compound & space group & system & method & remark & overall reaction energy, normalized per atom removed [eV] \\
\hline
six-coordinate site of α-AlF$_{3}$(01$\bar{1}$2) & - & reaction Al* + 3 F* + 2 SiBr4(g) → Al vacancy + AlFBr2(g) + 2 SiFBr3(g) at a top Al atom (originally bonded to 6 F), A = 1.92 nm² per surface cell & ωB97M-V//r2SCAN+rVV10 & r2SCAN+rVV10 missed its lab check on which materials etch & 4.89 \\
bulk solid phase of SnF$_{4}$ & I4/mmm & etch reaction SnF4(s) + 2 Hdmae(g) → SnF2(dmae)2(g) + 2 HF(g) (dmae = 2-dimethylaminoethoxide) & r2SCAN+rVV10 & - & 0.78 \\
fluorinated ($\bar{1}$11) surface of monoclinic ZrO$_{2}$ with 18.0 F atoms per nm² & - & reaction Zr* + 4 F* + 2 SiCl4(g) → Zr vacancy + ZrF2Cl2(g) + 2 SiFCl3(g) at a top Zr atom (originally bonded to 6 F; already out on the surface, 6.4 Å from its lattice site), reconstructed surface, 1.33 nm² cell & r2SCAN+rVV10 & this method missed its lab check on which materials etch; the surface has many rebuilt forms, and lower ones may exist; the surface is metastable, as it has a lower form & 1.84 \\
CuCl$_{2}$ surface with (001) orientation & - & reaction Cu* + 2 Cl* + 2 Htfac(g) → Cu vacancy + Cu(tfac)2(g) + 2 HCl(g) (tfac = trifluoroacetylacetonate) at a top Cu atom (originally bonded to 4 Cl), A = 1.67 nm² per surface cell & HSE06-D3(BJ)//r2SCAN+rVV10 & r2SCAN+rVV10 missed its lab check on which materials etch; a lower magnetic state may exist; its electronic state is in doubt & 3.27 \\
bulk MnCl2 & R-3m & etch reaction MnCl2(s) + 2 HCOOH(g) → Mn(HCOO)2(g) + 2 HCl(g) & HSE06-D3(BJ)//r2SCAN+rVV10 & only r2SCAN+rVV10 has a lab check's verdict & 2.86 \\
amorphous GaF3 & - & reaction Ga* + 3 F* + 3 Zn(C2H5)2(g) → Ga vacancy + Ga(C2H5)3(g) + 3 ZnF(C2H5)(g) at a top Ga atom (originally bonded to 5 F), 1.39 nm² cell & HSE06-D3(BJ)//r2SCAN+rVV10 & r2SCAN+rVV10 missed its lab check on which materials etch; one site of one small amorphous model & 2.02 \\
CaF$_{2}$ surface with (111) orientation & - & reaction Ca* + 2 F* + 2 SiBr4(g) → Ca vacancy + CaBr2(g) + 2 SiFBr3(g) at a top Ca atom (originally bonded to 7 F), A = 1.52 nm² per surface cell & rev-vdW-DF2//r2SCAN+rVV10 & r2SCAN+rVV10 missed its lab check on which materials etch & 4.54 \\
Fe(110) with an adatom & - & reaction Fe* + 2 HCl(g) + N2H4(g) → FeCl2(N2H4)(g) + H2(g) at the added Fe atom (originally bonded to 4 Fe), 1.44 nm² cell & rev-vdW-DF2//r2SCAN+rVV10 & not checked against measurements & -1.04 \\